First-principles data

crystal  space group  case  functional  remark  electron affinity χ [eV]
monoclinic SrAgTaS$_4$  No. 11  (100) face, film 11.8 angstroms in thickness  GAM  -  4.1
monoclinic BaLa$_2$SnO$_6$  No. 14  (001) face, film 8.7 angstroms in thickness  r²SCAN  -  0.8
orthorhombic Cd$_2$STe  No. 31  (100) face, film 6.5 angstroms in thickness  r²SCAN  -  3.8
monoclinic Cs$_2$PbSn$_2$Te$_4$  No. 12  (010) face, film 6.6 angstroms in thickness  HSE03  -  2.9
orthorhombic CsLi$_2$Sb  No. 59  (100) face, film 14.3 angstroms in thickness  r²SCAN  -  2.0
CdCl2SSn  Cmcm  freestanding sheet, 1 monolayer  rVV10  -  3.4
trigonal LiCaGaF$_6$  No. 149  (11-20) face, film 5.1 angstroms in thickness  GGA-PBEsol  -  3.1
monoclinic SrBiBS$_4$  No. 12  (001) face, film 14.6 angstroms in thickness  HSE  -  3.7
orthorhombic ZnInNO  No. 29  (100) face, film 11.7 angstroms in thickness  r²SCAN+D3(BJ)-ATM  -  4.8
Li$_3$YAs$_2$  -  (10-10) slab, ~11 Å thick, indexed on the ordered crystal's axes  GGA-PBEsol  -  3.7
cubic RhPSe  No. 198  (001) face, film 11.6 angstroms in thickness  r²SCAN  -  4.9
monoclinic InGaAsSb  No. 8  (010) face, film 10.8 angstroms in thickness  r²SCAN+D3(BJ)-ATM  -  4.0
lithium palladium iodide Li2PdI6  -  substitutional K impurity at the Li site in a sheet, 1/8 substitution  GGA-PBEsol  -  5.3
Hf2SnS4Se2  Cm  sheet, 1 layer  r²SCAN+D3(BJ)  doubtful  5.4
hexagonal EuCdPb  No. 186  (11-20) face, film 5.0 angstroms in thickness  r²SCAN  -  3.5
monoclinic NaAuSe$_2$  No. 14  (010) face, film 12.5 angstroms in thickness  HISS  -  4.7
sanguite (KCuCl$_3$)  -  (001) face, film 8.6 angstroms in thickness  GGA-PBEsol  not the ground state; doubtful  5.7
K3InBr4  I4/mmm  (100) surface, 9.8 Å film  r²SCAN+D3(BJ)-ATM  -  1.8
SnPtS$_2$Se$_2$  -  two-dimensional structure  r²SCAN  doubtful  4.6
orthorhombic KLiCu$_2$Cl$_4$  No. 23  (001) face, film 16.0 angstroms in thickness  GGA-PBEsol  -  3.0
rhombohedral Al$_2$PSb  No. 160  (11-20) face, film 4.1 angstroms in thickness  HSE  -  3.5
monoclinic Sn$_2$GeSi  No. 11  (010) face, H-terminated 6.4 Å slab  HSE  -  3.1
InGeS3  P-31m  sheet, 4 layers  rVV10  -  5.4
trigonal K$_2$SiH$_6$  -  (11-20) face, film 10.6 angstroms in thickness  r²SCAN  -  1.9